Simulation summary

[r2SCAN] BiLiK2 (No. 63): energy of formation = -0.56 eV/atom